First-principles data

crystal; case; method; remark; result
dissociation step *CH₂C(O)O → *CH₂ + *CO₂ on the (0001) facet of Co; -; r2SCAN+rVV10//rev-vdW-DF2; not checked against measurements; surface reaction energy ΔE, each adsorbate in its own cell 0.78 eV
a-WO₃ surface (4.1 OH nm⁻²) representing the native oxide of tungsten; "reaction O-H* + Hf(NMe2)4 → O-Hf(NMe2)3* + HNMe2 (Hf(NMe2)4 = tetrakis(dimethylamido)hafnium) at a full inhibitor layer of (dimethylamino)trimethylsilane (bound by SiMe3(NMe2) + H* → SiC3H9* + C2H7N; 2.7 per nm²), cell footprint 1.46 nm²"; r2SCAN+rVV10; "not checked against measurements; a surface atom is drawn up, over an unknown barrier; one patch of a glass that a learned potential made"; "reaction energy to the adsorbed products, relative to the separated reactants 0.72 eV; overall energy change of reaction from isolated reactants to isolated products 1.63 eV"
normal-density amorphous SiO₂ generated by bond switching; reaction Si-O + NH3 → Si-NH2 + H-O of one molecule with one Si-O bond, scission of a representative 1.61 Å bond, with 4 O around the attacked silicon and 2 Si subtending 146° at the leaving oxygen; rev-vdW-DF2 on r2SCAN+rVV10 geometries; "the same calculation in r2SCAN+rVV10 missed its lab check on reaction energies; the glass is a bond-switching model; other bonds change too"; overall reaction energy from the free gas molecule and guest-free glass to the product (negative if downhill) 0.98 eV
surface reaction CHCHCHCHCCHO_ads → CCHCHCHCCHO_ads + H_ads on single-crystal Ir(211); -; optB88-vdW//rev-vdW-DF2; not checked against measurements; surface reaction energy ΔE, each adsorbate in its own cell 0.21 eV
Si₄O₅N₂ (amorphous); reaction Si-O + H2O → Si-OH + H-O of one molecule with one Si-O bond, single typical site: bond length 1.62 Å, Si under attack with 3 O and 1 N neighbors, departing O with 2 Si neighbors and a bond angle of 124°; rev-vdW-DF2 on r2SCAN+rVV10 geometries; "the same calculation in r2SCAN+rVV10 missed its lab check on reaction energies; a learned potential made the glass; the attacked bond doesn't fully break"; overall reaction energy from the free gas molecule and guest-free glass to the product (negative if downhill) 1.11 eV
conversion of adsorbed Al(CH₃)₂Cl₂ and adsorbed RuCl(CO)₃ into adsorbed Ru(CH₃)Cl(CO)₃ and adsorbed Al(CH₃)Cl₂ on Al-terminated RuAl(100); -; optB88-vdW//rev-vdW-DF2; this method puts whole depositions too far uphill; surface reaction energy ΔE, each adsorbate in its own cell 0.56 eV
reaction Cu(hfac)(vtms)* → Cu(CF3C(O)CC(CF3)O)(vtms)* + H* on Al-terminated θ-CuAl2(001); hfac: hexafluoroacetylacetonate, vtms: vinyltrimethylsilane, SiC5H12; r2SCAN+rVV10//rev-vdW-DF2; this method puts whole depositions too far uphill; surface reaction energy ΔE, each adsorbate in its own cell 0.47 eV
the reaction CCHCHC(C)CHC* → CCHCHCCHC* + C* on Ru(0001); -; optB88-vdW//rev-vdW-DF2; not checked against measurements; surface reaction energy ΔE, each adsorbate in its own cell -0.17 eV
otherwise hydrogen-terminated Si(001) 2x1 surface; "reaction SiCl2(g) → SiCl2* (addition to dangling bonds; the Si atom bridges the two sites) at the two atoms of one dimer (bare Ge and bare Ge), cell cross-section 2.36 nm² parallel to the surface"; HSE06-D3(BJ)//r2SCAN+rVV10; not checked against measurements; overall reaction energy, from the separated reactants to the product -2.50 eV
bare tungsten(110); "reaction [S]* + Hf(OtBu)4 → OtBu* + [S]Hf(OtBu)3* (Hf(OtBu)4 = tetrakis(tert-butoxo)hafnium) at a full inhibitor layer of butanethiol (bound by BuSH → C4H9* + S* + ½ H2; 2.7 per nm²), less one molecule per cell,, cell footprint 1.48 nm²"; optB88-vdW//r2SCAN+rVV10; "not checked against measurements; the separated products may be too high"; overall energy change of reaction from isolated reactants to isolated products 3.14 eV
the reaction Al(CH3)Cl* → AlCl* + CH3* on Mo(321); -; rev-vdW-DF2; this method puts whole depositions too far uphill; surface reaction energy ΔE, each adsorbate in its own cell -0.80 eV
amorphous Si₃N₄ surface with 4.3 NH₂ nm⁻² and 4.3 NH nm⁻²; "reaction N-H* + Ru(tmm)(CO)3 → N-Ru(CO)3(tmm·H)* (Ru(tmm)(CO)3 = tricarbonyl(trimethylenemethane)ruthenium) at a full inhibitor layer of benzotriazole (bound by benzotriazole + NH2* → C6H4N3* + NH3; 3.4 per nm²), cell footprint 1.16 nm²"; optB88-vdW//r2SCAN+rVV10; "not checked against measurements; its edge-sharing tetrahedra may be unusually reactive; one patch of a glass that a learned potential made; the slab has a lower form"; reaction energy to the adsorbed products, relative to the separated reactants 1.52 eV
the reaction CHCC* → CH* + C2* on Si-terminated NiSi2(111); -; optB88-vdW//rev-vdW-DF2; not checked against measurements; surface reaction energy ΔE, each adsorbate in its own cell 0.93 eV
amorphous Ta2O5; reaction Ta-O + H2O → Ta-OH + H-O of one molecule with one Ta-O bond, at one 1.85 Å bond picked for a low transition state, with the attacked Ta bonded to 5 O, and the leaving O to 2 Ta at an angle of 134° to the bond; PBE0-D3(BJ) on r2SCAN+rVV10 geometries; "the same calculation in r2SCAN+rVV10 missed its lab check on reaction energies; a learned potential made the glass; other bonds change too; the search is unsure in glasses with a metal; the attacked bond doesn't fully break"; overall reaction energy from the free gas molecule and guest-free glass to the product (negative if downhill) -0.67 eV
the reaction CH3* → CH2* + H* on Rh(111); -; rev-vdW-DF2; not checked against measurements; surface reaction energy ΔE, each adsorbate in its own cell -0.18 eV
otherwise clean Si(001)-2×1, with one P atom just under the site; "reaction SiH2Cl* → SiHCl* + H* (decomposition of an adsorbed fragment; the group's H moves to a surface Si atom that is three or more bonds from its site, and its Si atom bonds to a surface Si atom that is two bonds from its site) at the two atoms of one dimer (Si-SiH2Cl and Si-Cl), 2.36 nm² cell"; HSE06-D3(BJ)//r2SCAN+rVV10; "not checked against measurements; a bare dimer is flat rather than buckled in some state; its electronic state is in doubt"; "reaction energy, E(products) − E(reactants) -0.36 eV; best-site reaction energy to the product, among the sites sampled -1.01 eV"
CH₃CH₂CH₃* ⟶ CH₃CH₂CH₂* + H* at the Si-terminated (011) facet of IrSi (lattice constants b < a < c); -; RPBE//rev-vdW-DF2; not checked against measurements; surface reaction energy ΔE, each adsorbate in its own cell -0.20 eV
the reaction Zr(N(CH3)2)* → Zr* + N(CH3)2* on Si-terminated ZrSi2(021) (axes c < a < b); -; r2SCAN+rVV10//rev-vdW-DF2; this method puts whole depositions too far uphill; surface reaction energy ΔE, each adsorbate in its own cell 0.03 eV
CH₃CH₂CH₂C_ads → CH₃CH₂CHC_ads + H_ads on aluminum-terminated Al₃Ti(110); -; r2SCAN+rVV10//rev-vdW-DF2; not checked against measurements; surface reaction energy ΔE, each adsorbate in its own cell 0.26 eV
amorphous HfO₂ with 6.7 OH/nm²; "reaction O-[C4H12NSi]* + Hf(NMe2)4 → O-Hf(NMe2)3* + [C4H12NSi]NMe2 (Hf(NMe2)4 = tetrakis(dimethylamido)hafnium) at a full inhibitor layer of bis(dimethylamino)dimethylsilane (bound by SiMe2(NMe2)2 + H* → SiC4H12N* + C2H7N; 1.7 per nm²), cell footprint 1.19 nm²"; rev-vdW-DF2//r2SCAN+rVV10; "not checked against measurements; one patch of a glass that a learned potential made; other bonds change too"; "reaction energy to the adsorbed products, relative to the separated reactants 0.34 eV; overall energy change of reaction from isolated reactants to isolated products -0.28 eV"
the reaction SiCH3* → CH3* + Si* on Co/Si-terminated CoSi(100); -; optB88-vdW//rev-vdW-DF2; not checked against measurements; surface reaction energy ΔE, each adsorbate in its own cell 0.20 eV
NbI(ads) + H(ads) → Nb(ads) + HI(ads) on Si-terminated NbSi₂(101̄2); -; RPBE//rev-vdW-DF2; "this method puts whole depositions too far uphill; the surface itself rearranges"; surface reaction energy ΔE, each adsorbate in its own cell 2.50 eV
the reaction MoOCl4* + Si* → MoOCl3* + SiCl* on Mo/Si-terminated tetragonal MoSi2(110); -; rev-vdW-DF2; this method puts whole depositions too far uphill; surface reaction energy ΔE, each adsorbate in its own cell -0.33 eV
reaction Ni(iPr-amd)2* + H* → Ni(iPr-amd)* + HiPr-amd* on Al/Ni-terminated NiAl(110); HiPr-amd: N,N'-diisopropylacetamidine, iPr-amd: N,N'-diisopropylacetamidinate; optB88-vdW//rev-vdW-DF2; this method puts whole depositions too far uphill; surface reaction energy ΔE, each adsorbate in its own cell -1.18 eV
surface reaction CH₃OH_ads → CH₂OH_ads + H_ads on Al₃Sc(111), Al/Sc termination; -; RPBE//rev-vdW-DF2; not checked against measurements; surface reaction energy ΔE, each adsorbate in its own cell 0.38 eV
amorphous MoO₃ slab with a surface OH density of 4.1 per nm², modeling the native oxide on molybdenum; "reaction O-H* + HfCl4 → O-HfCl3* + HCl at a full inhibitor layer of aniline (bound by aniline + OH* → C6H6N* + H2O; 2.7 per nm²), less one molecule per cell,, cell footprint 1.46 nm²"; r2SCAN+rVV10; "not checked against measurements; a structure isn't fully relaxed; one patch of a glass that a learned potential made"; overall energy change of reaction from isolated reactants to isolated products -0.65 eV
reaction Co(CH3CH(CH2)CH3)Cl* → Co(CH3C(CH2)CH3)Cl* + H* on Al/Co-terminated CoAl(110); -; optB88-vdW//rev-vdW-DF2; "this method puts whole depositions too far uphill; the program warned about an electronic state"; surface reaction energy ΔE, each adsorbate in its own cell -0.71 eV
surface dissociation step CCCC(ad) → 2 C2(ad) on RhAl(110), Al/Rh termination; -; rev-vdW-DF2; not checked against measurements; surface reaction energy ΔE, each adsorbate in its own cell -0.47 eV
otherwise hydrogen-terminated 4H-SiC(0001) surface with steps one bilayer high; "reaction SiH2(g) → SiH2* (addition to dangling bonds; the Si atom bridges the two sites) at two neighbouring atoms of a step's edge (bare C and bare C), cell cross-section 2.62 nm² parallel to the surface"; r2SCAN+rVV10; "not checked against measurements; a structure isn't fully relaxed"; overall reaction energy, from the separated reactants to the product -4.12 eV
the reaction BBB* → B2* + B* on Al/Ir-terminated IrAl(110); -; optB88-vdW//rev-vdW-DF2; not checked against measurements; surface reaction energy ΔE, each adsorbate in its own cell 0.31 eV
cleavage of adsorbed Ta(CH₃O)₃N into adsorbed Ta(CH₃O)₃ and one N adatom on the N-terminated (101̄1) face of epsilon-TaN; -; RPBE//rev-vdW-DF2; this method puts whole depositions too far uphill; surface reaction energy ΔE, each adsorbate in its own cell 0.74 eV
the reaction CCHCHCHCHO* → CCHCHCHCO* + H* on Ni(111); -; optB88-vdW//rev-vdW-DF2; not checked against measurements; surface reaction energy ΔE, each adsorbate in its own cell -0.20 eV